First-principles data

| compound | space group | case | theory | remark | result |
|---|---|---|---|---|---|
| silicon | - | In_Si–V_Si center, charge -1, spin 1, about D3d symmetry, nucleus: Si with 3 Si at 2.35 to 2.39 Å and 1 In at 2.83 Å, with the most spin, mean of 6 alike | r2SCAN on HSE06 geometries | - | net unpaired spin inside the atomic Voronoi polyhedron 0.191 electrons |
| bixbyite In2O3 | Ia-3 | Cr on In's site, charge +1, spin 1, on the In site with 6 O at a mean 2.19 Å, about C2 symmetry, nucleus: Cr with 6 O at 1.90 to 2.12 Å, part of the defect and with the most spin | r2SCAN on HSE06 geometries | - | net unpaired spin inside the atomic Voronoi polyhedron 2.029 electrons |
| 4H-silicon carbide | - | Mn_Si, 4H polytype, charge -1, spin 2, on the quasi-cubic site of Si, about Cs symmetry, nucleus: Si with 4 C at 1.85 to 1.90 Å, 3.12 Å from the atom with the most spin, mean of 2 alike | r2SCAN on HSE06 geometries | - | net unpaired spin inside the atomic Voronoi polyhedron 0.021 electrons |
| quartz (silica) | #154 | Ga_Si–Hᵢ center, charge -1, spin 1/2, about C1 symmetry, nucleus: Si with 4 O at 1.57 to 1.63 Å, 3.23 Å from the atom with the most spin | r2SCAN on HSE06 geometries | this charge is never the stable one | net unpaired spin inside the atomic Voronoi polyhedron 0.006 electrons |
| disilicon dinitride oxide | #36 | V_N, charge +2, spin 1/2, about C1 symmetry, nucleus: Si with 1 O at 1.59 Å and 2 N at 1.68 to 1.69 Å, 3.09 Å from the atom with the most spin | DFT-HSE06 | this charge is never the stable one | net unpaired spin inside the atomic Voronoi polyhedron 0.275 electrons; site-projected net spin of s character (PAW sphere) 0.016 electrons; PAW-sphere p spin population of the atom 0.051 electrons; d contribution to the site's PAW-sphere spin magnetisation 0.017 electrons |
| β-silicon nitride | - | C_Si, charge -1, spin 1/2, about C1 symmetry, nucleus: Si with 4 N at 1.72 to 1.74 Å, 2.52 Å from the atom with the most spin | r2SCAN on HSE06 geometries | this charge is never the stable one | net unpaired spin inside the atomic Voronoi polyhedron 0.034 electrons |
| m-hafnia | - | Co_Hf, charge +2, spin 3/2, about C1 symmetry, nucleus: Co with 6 O at 1.84 to 1.97 Å, part of the defect and with the most spin | r2SCAN on HSE06 geometries | a lower, rearranged state exists; the ground state is unsure | net unpaired spin inside the atomic Voronoi polyhedron 0.975 electrons |
| C-type yttria | - | N_O, charge +3, spin 1, about C1 symmetry, nucleus: Y with 5 O at 2.15 to 2.38 Å and 1 N at 2.45 Å, 2.45 Å from the atom with the most spin | DFT-HSE06 | this charge is never the stable one | net unpaired spin inside the atomic Voronoi polyhedron 0.023 electrons; site-projected net spin of s character (PAW sphere) -0.002 electrons; PAW-sphere p spin population of the atom 0.014 electrons; d contribution to the site's PAW-sphere spin magnetisation 0.014 electrons; atomic f spin population ρf (PAW sphere) 0.007 electrons |